Crystal	System	Theory	Remark	Result
alpha-quartz SiO2	hydrogen interstitial defect paired with silicon-site zirconium, charge 0, spin 1/2, about C1 symmetry, nucleus: H with 1 O at 0.98 Å, part of the defect, 2.86 Å from the atom with the most spin	PBEsol on HSE06 geometries	this charge is never the stable one	isotropic ¹H HFCC a_iso 61.1 MHz; T(¹H) (A∥ = A_iso + 2T) 2.01 MHz; Voronoi atomic spin population ρ 0.027 electrons
bare Mo(110) surface	reaction Cl* + SiMe3* → SiMe3Cl (ligand's removal by a reducing agent's fragment; following SiMe3Cl → SiMe3* + Cl*; the grafted Si is bonded to three Mo of the surface), 1.12 nm² surface cell	r²SCAN+rVV10	not checked against measurements	activation energy E_a 2.38 eV; activation energy of the reverse reaction starting from the adsorbed products 0.52 eV; overall energy barrier including desorption (largest rise from any state to a later one) 2.65 eV
H-terminated Si(001)-(2×1) under −3.0% biaxial strain	reaction SiH2(g) + H* → SiH3* (insertion in a surface bond) at a surface Si atom, 2.22 nm² surface cell	r²SCAN+rVV10	not checked against measurements; no saddle was found; the barrier from the intact adsorbed state is unknown	E_a from the start of the path 0.00 eV
a-InGaZnO4 cooled at a rate of 270 × 10¹² K/s	O atom (bonded to 2 In and 2 Zn; 3.71 Å from the defect) at an O vacancy holding one H (charge -1; as H on metal; the missing O was bonded to 1 In, 1 Ga and 1 Zn; nearest metals Zn at 1.6 Å, In at 2.0 Å, Ga at 2.5 Å, Zn at 3.1 Å and Zn at 3.5 Å)	LAK on r²SCAN geometries	such values missed their lab check; a learned potential made the glass; it may ionize in a larger cell; metals trap two of the electrons, and in HSE06 such forms are almost never as stable as charge +1; includes a lasting rearrangement of the glass	¹⁷O NMR quadrupolar coupling parameter C_Q -2.45 MHz
gas-phase dissociation AuCl(CNMe)⁺ → Au(CNMe) + Cl⁺	CNMe: methyl isocyanide	ωB97M-V//ωB97X-D3(BJ)	not checked against measurements	D(0 K) 8.52 eV
CuAu-type InGaAs2	gallium–arsenic divacancy, In and Ga in alternate (001) planes (the real alloy is mostly random), charge -2, atom: In with 3 As at 2.69 to 2.76 Å and 1 In at 3.02 Å, 2.1 Å from the defect	r²SCAN ΔSCF	such values missed their lab check, which had only other elements; one k-point can split like atoms by about 0.3 eV	binding-energy shift of the In 3d photoemission peak from its position in the defect-free material -0.41 eV; initial-state component of the indium 3d XPS chemical shift, referenced to the defect-free host -0.31 eV; final-state relaxation contribution to the In 3d BE shift from the perfect-lattice value -0.10 eV
the reaction NCH2CHN* → CH2CHN* + N* on Al/Ni-terminated NiAl(110)	-	harmonic transition-state theory on optB88-vdW//rev-vdW-DF2	the same calculation in rev-vdW-DF2 missed its lab check on barriers	log10(k_f/s⁻¹) at 200 °C -0.4; log10(k_f/s⁻¹) at 300 °C 2.1; log10(k_f/s⁻¹) at 400 °C 3.9; 300 °C reverse rate constant per site at unit coverages, log10(k/s⁻¹) 2.7
β-Ca	-	RPBE	not checked against measurements; the lattice has imaginary phonons at 295 K in one or more functionals	ρ₀λ product (constant mean free path approximation) 12.0 ×10⁻¹⁶ Ω m²